Calculated properties

When AlCoNd3S7 (P6_3, no. 173) is calculated with r²SCAN, the field gradient Vzz (Co) is -9.71 ×10²¹ V/m², the field gradient's asymmetry (Co) is 0.36, the quadrupole coupling size (Co) is 98.6 MHz, the highest NQR line (Co) is 20.8 MHz, the field gradient Vzz (Al) is -0.21 ×10²¹ V/m² and the field gradient's asymmetry (Al) is 0.12.

When Ti2NbAlB8 (P6/mmm) is calculated with r²SCAN, the field gradient Vzz (Ti) is 1.97 ×10²¹ V/m², the field gradient's asymmetry (Ti) is 0.00, the quadrupole coupling size (Ti) is 11.8 MHz, the highest NQR line (Ti) is 2.52 MHz, the field gradient Vzz (Nb) is 4.22 ×10²¹ V/m² and the field gradient's asymmetry (Nb) is 0.00.

When GaRu3Y2 (R-3m, no. 166) is calculated with r²SCAN, the field gradient Vzz (Y) is -1.24 ×10²¹ V/m², the field gradient's asymmetry (Y) is 0.00, the field gradient Vzz (Ru) is -6.11 ×10²¹ V/m², the field gradient's asymmetry (Ru) is 0.92, the quadrupole coupling size (Ru) is 68.0 MHz and the highest NQR line (Ru) is 18.2 MHz.

We ran r²SCAN+U+rVV10 on MnMgBr4 (P2/m, no. 10) and found that its field gradient Vzz (Mg) is 0.098 ×10²¹ V/m², its field gradient's asymmetry (Mg) is 0.57, its quadrupole coupling size (Mg) is 0.471 MHz, its highest NQR line (Mg) is 0.134 MHz, its field gradient Vzz (Mn) is 0.37 ×10²¹ V/m² and its field gradient's asymmetry (Mn) is 0.38.